Calculated properties

PBEsol (partly with r2SCAN force constants) + T-matrix and Boltzmann transport gives iron at an interstitial site in 3C-SiC in F-43m (+2 charge state, excluding phonon scattering by free carriers) (remark: the same calculation in r2SCAN missed its lab check on dopants that give free carriers; the defect's scattering is probably a little low; may not be converged in the phonon mesh) a critical defect concentration for a 10% drop in κL at 300 K of 6.9e+18 per cm³ and a critical defect concentration for a 50% drop in κL at 300 K of 9.6e+19 per cm³.
r2SCAN + T-matrix and Boltzmann transport gives silicon incorporated on the nitrogen sublattice in AlN (direction-averaged, defect charge -1, carrier-phonon scattering not included) (remark: this method missed its lab check on dopants that give free carriers; the defect's scattering is probably a little low; the change in the bonds probably reaches beyond the atoms calculated) a critical defect concentration for a 10% drop in κL at 300 K of 3.9e+18 per cm³ and a critical defect concentration for a 50% drop in κL at 300 K of 6.3e+19 per cm³.
HSE06 (partly with r2SCAN force constants) + T-matrix and Boltzmann transport predicts that molybdenum incorporated on the boron sublattice in cubic BAs (net charge: +1, unpaired electrons: 2, free-carrier scattering omitted) (remark: the same calculation in r2SCAN missed its lab check on dopants that give free carriers; leaves out scattering by the defect's spin or reorientation; from a small supercell, whose images affect the defect strongly) has a critical defect concentration for a 10% drop in κL at 300 K of 3.5e+17 per cm³ and a critical defect concentration for a 50% drop in κL at 300 K of 3.7e+18 per cm³.
HSE06 (partly with r2SCAN force constants) + T-matrix and Boltzmann transport gives antimony incorporated on the gallium sublattice in ZnInGaO4 in R3m (orientationally averaged, ordered configuration, +2 charge state, without scattering by free carriers) (remark: the same calculation in r2SCAN missed its lab check on dopants that give free carriers; the defect's scattering is probably a little low; the real, disordered material conducts heat much less well) a critical defect concentration for a 10% drop in κL at 300 K of 8.3e+19 per cm³.
HSE06 (partly with r2SCAN force constants) + T-matrix and Boltzmann transport predicts that tantalum incorporated on the gallium sublattice in GaAs (neutral defect with 2 unpaired electrons) (remark: the same calculation in r2SCAN missed its lab check; leaves out scattering by the defect's spin or reorientation; from a small supercell, whose images affect the defect strongly) has a critical defect concentration for a 10% drop in κL at 300 K of 8.4e+18 per cm³ and a critical defect concentration for a 50% drop in κL at 300 K of 1.6e+20 per cm³.
r2SCAN + T-matrix and Boltzmann transport predicts that substitutional chlorine in Si (+1 charge state, excluding phonon scattering by free carriers) (remark: this method missed its lab check on dopants that give free carriers; rough, as its electronic state depends on the k-points; rough, as an atom is too loosely held to be harmonic; its structure depends on the supercell's size) has a critical defect concentration for a 10% drop in κL at 300 K of 1.9e+18 per cm³ and a critical defect concentration for a 50% drop in κL at 300 K of 4e+19 per cm³.
r2SCAN + T-matrix and Boltzmann transport gives sulfur incorporated on the oxygen sublattice in ZnO (neutral defect, directionally averaged) (remark: this method missed its lab check) a critical defect concentration for a 10% drop in κL at 300 K of 4.4e+19 per cm³ and a critical defect concentration for a 50% drop in κL at 300 K of 8.2e+20 per cm³.
r2SCAN + T-matrix and Boltzmann transport predicts that substitutional molybdenum in C in Fd-3m (charge state +1, 1 unpaired electron, free-carrier scattering neglected) (remark: this method missed its lab check on dopants that give free carriers; leaves out scattering by the defect's spin or reorientation; rough, as its electronic state depends on the k-points) has a critical defect concentration for a 10% drop in κL at 300 K of 8.5e+17 per cm³ and a critical defect concentration for a 50% drop in κL at 300 K of 1.2e+19 per cm³.
HSE06 (partly with r2SCAN force constants) + T-matrix and Boltzmann transport gives the O vacancy in rutile SnO2 in P42/mnm (neutral defect, directionally averaged) (remark: the same calculation in r2SCAN missed its lab check; a lower structure may have been missed; this charge state may not be the stable one) a critical defect concentration for a 10% drop in κL at 300 K of 1e+19 per cm³ and a critical defect concentration for a 50% drop in κL at 300 K of 1.8e+20 per cm³.
r2SCAN + T-matrix and Boltzmann transport gives the O vacancy in MgO (neutral charge state) (remark: this method missed its lab check; the change in the bonds probably reaches beyond the atoms calculated; a lower structure may have been missed; this charge state may not be the stable one) a critical defect concentration for a 10% drop in κL at 300 K of 1.5e+20 per cm³.
r2SCAN + T-matrix and Boltzmann transport predicts that fluorine at an interstitial site in GaN (direction-averaged, defect charge -1, carrier-phonon scattering not included) (remark: this method missed its lab check on dopants that give free carriers; the defect's scattering is probably a little low) has a critical defect concentration for a 10% drop in κL at 300 K of 1.9e+19 per cm³ and a critical defect concentration for a 50% drop in κL at 300 K of 2.6e+20 per cm³.
PBEsol (partly with r2SCAN force constants) + T-matrix and Boltzmann transport predicts that fluorine incorporated on the phosphorus sublattice in InP (uncharged defect, fluorine relaxed away from the ideal site, effectively an interstitial with an adjacent vacancy) (remark: the same calculation in r2SCAN missed its lab check; rough, as an atom is too loosely held to be harmonic) has a critical defect concentration for a 10% drop in κL at 300 K of 7.7e+17 per cm³ and a critical defect concentration for a 50% drop in κL at 300 K of 1.5e+19 per cm³.
PBEsol (partly with r2SCAN force constants) + T-matrix and Boltzmann transport gives oxygen at an interstitial site in GaP (neutral charge state) (remark: the same calculation in r2SCAN missed its lab check; rough, as an atom is too loosely held to be harmonic) a critical defect concentration for a 10% drop in κL at 300 K of 7.6e+18 per cm³ and a critical defect concentration for a 50% drop in κL at 300 K of 1.2e+20 per cm³.
r2SCAN + T-matrix and Boltzmann transport gives iron at an interstitial site in c-In2O3 (net charge: +2, unpaired electrons: 4, free-carrier scattering omitted) (remark: this method missed its lab check on dopants that give free carriers; the defect's scattering is probably a little low; leaves out scattering by the defect's spin or reorientation; may not be converged in the phonon mesh; rough, as an atom is too loosely held to be harmonic) a critical defect concentration for a 10% drop in κL at 300 K of 9.3e+18 per cm³ and a critical defect concentration for a 50% drop in κL at 300 K of 1.8e+20 per cm³.
r2SCAN + T-matrix and Boltzmann transport gives the O vacancy in monoclinic Ga2O3 (4-fold coordinated O site, charge state 0, isotropic average) (remark: this method missed its lab check; a lower structure may have been missed; this charge state may not be the stable one) a critical defect concentration for a 10% drop in κL at 300 K of 4.2e+19 per cm³ and a critical defect concentration for a 50% drop in κL at 300 K of 7.9e+20 per cm³.
HSE06 (partly with r2SCAN force constants) + T-matrix and Boltzmann transport gives carbon incorporated on the aluminum sublattice in AlAs (charge state q = 0, spin S = 1/2) (remark: the same calculation in r2SCAN missed its lab check; leaves out scattering by the defect's spin or reorientation; the change in the bonds probably reaches beyond the atoms calculated; from a small supercell, whose images affect the defect strongly) a critical defect concentration for a 10% drop in κL at 300 K of 9.6e+18 per cm³ and a critical defect concentration for a 50% drop in κL at 300 K of 1.3e+20 per cm³.